Calculated properties

formula, symmetry, functional, remark, highest zone-center phonon [cm-1]
monoclinic Zr2TiS6, "C2/m, #12", rVV10, without LO-TO splitting, 331
NaMn3O6, C2/m, MACE-MPA-0 (machine-learned potential), without LO-TO splitting, 556
orthorhombic SrCa2Te3, "Immm, #71", DFT (PBEsol), without LO-TO splitting, 181
monoclinic Y4N2S2Se, "C2/m, #12", PET-MAD-S 1.6+D3(BJ) (machine-learned potential), without LO-TO splitting, 664
tetragonal Sr2MnO3F, "P4/nmm, #129", MACE-MPA-0 (machine-learned potential), not the ground state; without LO-TO splitting, 490
Ag3Cu, R-3m, DFT (PBEsol), without LO-TO splitting, 240
hexagonal Sc3RhIn3Sn2, "P-62m, #189", DFT (PBEsol), without LO-TO splitting, 218
Sc2SnO2, I4/mmm, rVV10, without LO-TO splitting, 597
monoclinic Ca2Ru3O8, "C2/m, #12", DFT (PBEsol), doubtful; without LO-TO splitting, 714
Ni2SeTe2, P-1, PET-OMat-S (machine-learned potential), without LO-TO splitting, 234
orthorhombic Ba2CaF6, "Immm, #71", PET-MAD-S 1.6 (machine-learned potential), without LO-TO splitting, 334
monoclinic Pd4CuSn, "C2/m, #12", PET-MAD-S 1.6 (machine-learned potential), without LO-TO splitting, 199
In4GaP4As, Imm2, DFT (PBEsol), without LO-TO splitting, 336
Nb3Mo2Ru, Cmmm, DFT (PBEsol), without LO-TO splitting, 269
SrNiAl2, Cmcm, DFT (PBEsol), without LO-TO splitting, 344
trigonal Pt7Ni2, "P-31m, #162", PET-OMat-S (machine-learned potential), without LO-TO splitting, 202
Zn3SeTe2, P63mc, Stillinger-Weber (force field), without LO-TO splitting, 310
Sc5AsTe5, C2/m, DFT (PBEsol), without LO-TO splitting, 249
trigonal BaY2S3, "P-3m1, #164", DFT (PBEsol), without LO-TO splitting, 291
rhombohedral FeCo5Pd, "R3m, #160", MACE-MPA-0 (machine-learned potential), without LO-TO splitting, 236
tetragonal ordered Ta2W2.5Mo0.5, "P4/mmm, #123", EAM (force field), without LO-TO splitting, 200
trigonal V2CoNi2Si4, "P3m1, #156", DFT (PBEsol), without LO-TO splitting, 365
monoclinic Fe2Pd3Ni, "C2/m, #12", PET-OMat-S (machine-learned potential), without LO-TO splitting, 251
tetragonal FeCo2Pt5Ni2, "P4/mmm, #123", DFT (r2SCAN), without LO-TO splitting, 260